| Formula | Case | Theory | Remark | Result |
|---|---|---|---|---|
| interstitial O in the HfO2/Si(001) interface region | lower Si(001)/HfO2 interface 2, 0.9 Å into the Si, charge 0 bonded to 2 Si, charge -2 bonded to 2 Si | hybrid DFT (HSE06) | one site in one model; its rebonding leaves an atom further out short of a bond; this method missed its lab check | isotropic Si-29 hyperfine coupling constant of the atom with the largest spin density, charge state -1 -254.6 MHz |
| an N vacancy near the interface of SiO2 on Si3N4 (model 2) | 6.3 Å into the amorphous Si3N4 from interface 2, at a site bonded to 3 Si | hybrid DFT (HSE06) | one site in one model; this method missed its lab check | isotropic Si-29 hyperfine coupling constant of the atom with the largest spin density, charge state +2 -1107.4 MHz |
| regular Si-Si bond with added NH near the interface of Si4O5N2 on Si(001) | 0.1 Å into the a-Si4O5N2 from interface 2 | hybrid DFT (HSE06) | one site in one model; this method missed its lab check | isotropic Si-29 hyperfine coupling constant of the atom with the largest spin density, charge state +1 -282.2 MHz |
| V_O–N complex near the interface of SiO2 with Si(001), model 2 | 0.8 Å deep in Si, measured from interface 1 | hybrid DFT (HSE06) | one site in one model; its depth differs with its charge; this method missed its lab check | isotropic Si-29 hyperfine coupling constant of the atom with the largest spin density, charge state 0 -550.9 MHz |
| Si_C near the interface of 4H-SiC(11-20) capped with nitrided SiO2 | 4-fold Si-coordinated site in 4H-SiC, 2.1 Å away from interface 2 | hybrid DFT (HSE06) | one site in one model; this method missed its lab check | isotropic Si-29 hyperfine coupling constant of the atom with the largest spin density, charge state +1 1.9 MHz |
| near-interface Si vacancy, SiO2 on relaxed (001) Si0.75Ge0.25 | 1.2 Å into the Si0.75Ge0.25 from interface 1, at a site bonded to 1 Ge + 1 O + 2 Si | hybrid DFT (HSE06) | one site in one model; its rebonding leaves an atom further out short of a bond; this method missed its lab check | isotropic Si-29 hyperfine coupling constant of the atom with the largest spin density, charge state -1 -372.4 MHz |
| V_Si near the interface of HfO2/SiO2 on Si(110) | 0.6 Å into the Si from interface 4, the lower (110) face of Si against SiO2, at a site bonded to 1 O + 3 Si | hybrid DFT (HSE06) | one site in one model; this method missed its lab check | isotropic Si-29 hyperfine coupling constant of the atom with the largest spin density, charge state -1 -546.2 MHz |
| O vacancy with added S near the interface of HfO2/SiO2 on Si0.75Ge0.25(001) strained to Si | in amorphous SiO2, 0.1 Å from interface 1, where SiO2 meets the top (001) surface of Si0.75Ge0.25 | hybrid DFT (HSE06) | one site in one model; the defect moves or rebonds away from this site; this method missed its lab check | isotropic Si-29 hyperfine coupling constant of the atom with the largest spin density, charge state +1 -497.0 MHz |